Computed values

r2SCAN+U predicts that Ba5Co5O13F(010) [Cc, #9] has a cation-site CO adsorption energy of -0.34 eV.